Simulation summary

Compound; Space group; Case; Theory; Remark; Result
Tl3AsSe3; R3m; (11-20) surface, 9.8 Å film; MACE-MPA-0 (machine-learned potential); -; E_surf 0.19 J m-2
InSbS; C2/m; sheet, 4 layers; LDA; -; conduction-band effective mass 0.17 m_0
orthorhombic WIrRh2; Amm2; -; r²SCAN; -; D(E) averaged from about 0.4 eV below to about 0.4 eV above EF 0.648 states/eV per atom
monoclinic BaIrCu; C2/m; (100) face, 15.9 Å film; rVV10; doubtful: it includes the strain energy of another functional's geometry; E_surf 0.71 J m-2
Ta3WMo2; Cmmm; -; HSEsol+SOC; -; computed energy band gap 0.00 eV
rhombohedral Sc4Rh2CuZn; R-3m; (10-10) face, 5.3 Å film; MACE-MPA-0 (machine-learned potential); -; E_surf 1.31 J m-2
orthorhombic ordered Ga0.75Al0.25P0.5As0.5; Fmm2; -; optB88-vdW; -; "computed largest eigenvalue gap in the neighborhood of the Fermi level 1.319 eV; computed gap between the highest occupied and lowest unoccupied levels 1.319 eV"
tetragonal WRh2; I41/amd; (001) face, 22.9 Å film; r2SCAN+SOC; -; D(E) averaged from about 0.2 eV below to about 0.2 eV above EF 0.719 states/eV per atom
Hf3ZrCo2; Pmc21; (110) surface, 3.8 Å film; HSE06; -; D(E) averaged from about 0.2 eV below to about 0.2 eV above EF 0.986 states/eV per atom
rhombohedral NdTlSe2; R-3m; (11-20) face, 4.2 Å film; MS0; not the ground state; E_surf 0.50 J m-2
rhombohedral CaYSeS; R3m; (11-20) face, 9.9 Å film; MACE-MPA-0 (machine-learned potential); -; E_surf 0.79 J m-2
Ni5Ge; Cmmm; (100) surface, 5.3 Å film; PBEsol+DMFT; -; "max. long-lived d moment (PM state) 0.543 μB; instantaneous d-shell moment (maximum over sites) 1.030 μB; effective mass enhancement 2.496"